Calculated properties

| Compound | Space group | Case | Functional | Remark | Result |
|---|---|---|---|---|---|
| surface-bound SiH2N(CH3)2 on silicon-terminated C54-TiSi2(111) | - | - | r2SCAN+rVV10//rev-vdW-DF2 | the same calculation in rev-vdW-DF2 missed its lab check | formation energy (against CH4(g), NH3(g), SiH4(g) and H2(g)) 0.59 eV |
| V_O defect in amorphous In-Ga oxide, In/Ga = 2/1 | - | mean over sites, Fermi level at the conduction band minimum, against ½O2 | DFT-HSE06 | a learned potential made the glass; not checked against measurements; some of its traps are shallow in r2SCAN, and may ionise in a larger cell | formation energy (charge 0) 3.50 eV |
| CH2C adsorbed on Ni-terminated δ-Ni2Si(100) (axes b < a < c) | - | - | RPBE//rev-vdW-DF2 | the same calculation in rev-vdW-DF2 missed its lab check | formation energy (against CH4(g) and H2(g)) 3.04 eV |
| N vacancy near the interface of Si3N4 on the polar faces of Al0.25Ga0.75N | - | 2.3 Å into amorphous Si3N4 from interface 2 (N face, (000-1), of Al0.25Ga0.75N), site bonded to 3 Si, EF at the Al0.25Ga0.75N VBM, relative to N2 molecules | DFT-r2SCAN | one site in one model; the defect moves or rebonds away from this site; not converged with the cell's size; not checked against measurements | formation energy (charge -1) 5.00 eV; formation energy (charge -2) 9.79 eV; formation energy (charge -3) 13.35 eV |
| SiH3(ads) on N(CH3)2-precovered Mo(110) with a N(CH3)2 areal density of 4.5 × 10^14 cm⁻² | - | A = 1.12 nm² | rev-vdW-DF2 | this method missed its lab check on clean surfaces; the layer rearranges into a higher form than its reference, and a lower one may exist | formation energy (against SiH4(g) and H2(g)) -1.52 eV; change in adsorption energy from the clean surface (positive if weaker) 0.59 eV |
| single H substituting for one O in amorphous In–Zn oxide of composition In:Zn = 1:2 | - | mean over sites, Fermi level at the conduction band minimum, against ½O2 and ½H2 | HISS | a learned potential made the glass; not checked against measurements; some of its traps are shallow in r2SCAN, and may ionise in a larger cell | formation energy (charge -1) 4.59 eV |
| substitutional N on the O site in amorphous In-Ga-O (In:Ga = 3:1) | - | on a threefold O site with In neighbors at 2.06, 2.07 and 2.10 Å in the pristine host, Fermi energy at the conduction band edge, with respect to ½N2 and ½O2 | DFT-r2SCAN | a learned potential made the glass; not checked against measurements, and a related check on crystals missed; one site in one model | formation energy (charge +1) 5.06 eV |
| near-interface V_O, amorphous HfO2 on 1L WS2 | - | in a-HfO2, 1.1 Å from interface 1, site bonded to 2 Hf, EF at the monolayer WS2 VBM, referenced to molecular O2 | HSE06+D3(BJ) | one site in one model; the defect moves or rebonds away from this site; a lower structure may be missing; not checked against measurements | formation energy (charge +2) 0.01 eV |
| NH2 on Ru(0001) in the presence of preadsorbed Cp (1.9 × 10¹⁴ cm⁻²) | - | A = 1.59 nm² | r2SCAN+rVV10//rev-vdW-DF2 | the same calculation in rev-vdW-DF2 missed its lab check on clean surfaces | formation energy (against NH3(g) and H2(g)) -0.71 eV |
| self-trapped holes (a peroxide at charge +2) in amorphous Ga2O3 | - | on atoms within a few Å of an O site at the top of the valence band, originally bonded to Ga at 1.81 Å, Ga at 1.90 Å, Ga at 1.94 Å, Fermi level at the conduction band minimum, against the perfect film | DD-PBE0 | a learned potential made the glass; not checked against measurements, and a related check on crystals missed; one site in one model; includes a lasting rearrangement of the glass | formation energy (charge +2) 6.47 eV |
| SiH3SiH adsorbed on RhSi(011) (MnP type, b < a < c setting) with Si termination | - | - | rev-vdW-DF2 | this method missed its lab check; some starts fell apart, so it may be short-lived | formation energy (against SiH4(g) and H2(g)) -1.37 eV |
| interstitial N2 in amorphous Ga-Zn-O (Ga:Zn = 1:1) | - | void-adjacent site where it sits as molecular N2 in charge state 0, neither N bonded to a metal, EF at the CBM, relative to N2 gas | DD-PBE0 | a learned potential made the glass; not checked against measurements; without dispersion; one site in one model | formation energy (charge 0) 1.39 eV |
| cubic cobalt disilicide | Fm-3m | V_{Co}^{0} defect, Δμi ≤ 0 and vacancy E_f ≥ 0 as the only bounds on the rich limits, no limits from other compounds | PBEsol on r2SCAN geometries | not checked against measurements | formation energy (Co-rich) 2.29 eV; formation energy (Si-rich) 0.55 eV |
| hexagonal hafnium diboride | P6/mmm | V_{Hf}^{0} defect | DFT-r2SCAN | not checked against measurements; may not be converged with the cell's size | formation energy (against bulk Hf) 4.62 eV |
| SiCl2SiCl3 on Si-terminated tetragonal MoSi2(112) with 9.7 preadsorbed O atoms per nm² | - | A = 1.24 nm² | RPBE//rev-vdW-DF2 | the same calculation in rev-vdW-DF2 missed its lab check on clean surfaces; the surface itself rearranges; the layer rearranges into a lower form than its reference; the layer has a lower arrangement that the search missed; the search may have missed a lower arrangement of the layer; may include a further rebuilding of the surface | formation energy (against HCl(g), SiH4(g) and H2(g)) -3.39 eV; change in adsorption energy from the clean surface (positive if weaker) 0.38 eV |
| N_O in amorphous In-Ga-Zn-O (In:Ga:Zn = 2:1:1) | - | on a threefold O site with In neighbors at 2.02, 2.06 and 2.12 Å in the pristine host, Fermi energy at the conduction band edge, with respect to ½N2 and ½O2 | DD-PBE0 | a learned potential made the glass; not checked against measurements, and a related check on crystals missed; one site in one model | formation energy (charge +1) 5.53 eV; formation energy (charge -1) 3.85 eV |
| O_i defect in amorphous Ga-Zn oxide, cation ratio Ga:Zn = 2:1 | - | at a site where it rests at charge 0 as a peroxide ion, with O bonded to Zn at 1.94 Å, Ga at 2.20 Å, and O bonded to Ga at 1.90 Å, Zn at 2.00 Å, Fermi level at the conduction band minimum, against ½O2 | HISS | a learned potential made the glass; not checked against measurements, and a related check on crystals missed; a single hole may be bound too weakly; one site in one model | formation energy (charge -1) -0.15 eV |
| CCHCH2CCCHCHC on the (211) surface of iridium | - | - | rev-vdW-DF2 | this method missed its lab check | formation energy (against CH4(g) and H2(g)) 7.10 eV |
| CCHCHCHC on the (111) surface of nickel | - | - | rev-vdW-DF2 | this method missed its lab check | formation energy (against CH4(g) and H2(g)) 5.11 eV |
| SiHN(CH3)2 adsorbed on Si-terminated ZrSi2(021) (axes c < a < b) | - | - | r2SCAN+rVV10//rev-vdW-DF2 | the same calculation in rev-vdW-DF2 missed its lab check | formation energy (against CH4(g), NH3(g), SiH4(g) and H2(g)) 0.65 eV |
| Al(dmap)I adsorbed on Al-terminated θ-CuAl2(001) | - | dmap: 1-dimethylamino-2-propoxide | optB88-vdW//rev-vdW-DF2 | the same calculation in rev-vdW-DF2 missed its lab check | formation energy (against Al(s), CH4(g), H2O(g), NH3(g), HI(g) and H2(g)) -0.04 eV |
| RhCl(PF3) on the (111) surface of rhodium | - | - | rev-vdW-DF2 | this method missed its lab check | formation energy (against Rh(s), HCl(g), HF(g), PH3(g) and H2(g)) -3.21 eV |
| interstitial carbon near the interfaces of SiO2 on the polar basal faces of 4H-SiC | - | 0.9 Å into the amorphous SiO2 from interface 2, the C face, (000-1), of 4H-SiC against SiO2, bonded to 2 O + 1 Si at charge +1, bonded to 2 O + 2 Si at charge -2, Fermi level at the VBM of 4H-SiC, against graphite | DFT-HSE06 | one site in one model; includes a wider rearrangement of the stack; the defect moves or rebonds away from this site; its depth differs with its charge; not checked against measurements | formation energy (charge -1) 5.62 eV |
| TaH3 surface species on a TaSi2(10-12) slab with silicon termination | - | - | RPBE//rev-vdW-DF2 | the same calculation in rev-vdW-DF2 missed its lab check; the surface itself rearranges | formation energy (against Ta(s) and H2(g)) -0.18 eV |
| Mo((CH3)3CNH2)((CH3)3CN)N adsorbed on Mo/N-terminated β-Mo2N(001) | - | - | r2SCAN+rVV10//rev-vdW-DF2 | the same calculation in rev-vdW-DF2 missed its lab check | formation energy (against Mo(s), CH4(g), NH3(g) and H2(g)) 3.86 eV |
| H2 molecule at an interstitial site in amorphous InGaZnO with an In:Ga:Zn ratio of 1:1:2 | - | averaged over sites adjacent to voids, EF at the CBM, relative to H2 gas | HISS | a learned potential made the glass; not checked against measurements | formation energy (charge 0, where H2 stays whole) 0.15 eV |
| O vacancy holding two H in amorphous In-Ga-Zn oxide (In:Ga:Zn = 1:4:1) | - | mean over sites, Fermi level at the conduction band minimum, against ½O2 and ½H2 | DFT-r2SCAN | a learned potential made the glass; not checked against measurements | formation energy (charge +2) 3.35 eV; formation energy (charge 0) 4.12 eV |
| O at an interstitial site in amorphous InGaZnO4 formed by cooling at 270 K/ps | - | at a site where it rests at charge 0 as a peroxide ion, with O bonded to Ga at 2.10 Å, In at 2.19 Å, Ga at 2.28 Å, and O bonded to In at 2.22 Å, In at 2.24 Å, Fermi level at the conduction band minimum, against ½O2 | HISS | a learned potential made the glass; not checked against measurements, and a related check on crystals missed; one site in one model | formation energy (charge 0) 0.92 eV |
| interstitial Cl in amorphous In-Ga-Zn oxide (In:Ga:Zn = 3:1:1) | - | at a site where it rests at charge -1 as a chloride ion, with Cl bonded to In at 2.62 Å, In at 2.80 Å, Fermi level at the conduction band minimum, against ½Cl2 | DFT-r2SCAN | a learned potential made the glass; not checked against measurements; one site in one model | formation energy (charge -1) -0.49 eV |
| interstitial N2 in amorphous In-Ga-O (In:Ga = 1:1) | - | void-adjacent site where it sits as molecular N2 in charge state 0, neither N bonded to a metal, EF at the CBM, relative to N2 gas | HSE06 (relaxed in HSE06) | a learned potential made the glass; not checked against measurements; without dispersion; one site in one model | formation energy (charge 0) 1.54 eV |
| interstitial O in amorphous In-Ga-Zn-O with an In:Ga:Zn atomic ratio of 5:1:6 | - | mean over sites, Fermi level at the conduction band minimum, against ½O2 | HSE06 (relaxed in HSE06) | a learned potential made the glass; not checked against measurements, and a related check on crystals missed | formation energy (charge 0) 0.79 eV; formation energy (charge -1) 0.49 eV; formation energy (charge -2) -0.65 eV |
| CH3CHCH on the (0001) surface of cobalt | - | - | r2SCAN+rVV10//rev-vdW-DF2 | the same calculation in rev-vdW-DF2 missed its lab check | formation energy (against CH4(g) and H2(g)) 2.56 eV |